[r2SCAN ΔSCF] amorphous InGaZnO4 of low density (4.75 g/cm³), In atom (with a share of the trapped electrons; neighbours O at 2.10, 2.16, 2.18, 2.20 and 2.57 Å; nearest metal In at 3.04 Å; 1.93 Å from the defect) at an O vacancy (charge 0; the missing O was bonded to 3 In; nearest metals In at 1.8 Å, In at 1.9 Å, In at 2.3 Å, Ga at 3.2 Å and Zn at 3.6 Å) (remark: not checked against measurements; a learned potential made the glass): core-level In 3d binding-energy shift (relative to its element's mean in the defect-free film) = -0.61 eV